First-principles data

Task: estimate the LAK on r²SCAN geometries result for an O atom (bonded to 1 Ga and 3 Zn; to 1 In, 1 Ga and 2 Zn without the defect; 2.19 Å from the defect) at an O vacancy holding one H (charge -1; as H on metal; the missing O was bonded to 1 In, 2 Ga and 1 Zn; nearest metals Ga at 1.8 Å, In at 2.5 Å, Ga at 2.5 Å, Zn at 2.7 Å and Zn at 2.9 Å) in low-density amorphous InGaZnO4 (5.53 g/cm³) (remark: such values missed their lab check; a learned potential made the glass; it may ionize in a larger cell; metals trap two of the electrons, and in HSE06 such forms are almost never as stable as charge +1; includes a lasting rearrangement of the glass).
Answer: NQCC C_Q for ¹⁷O 3.24 MHz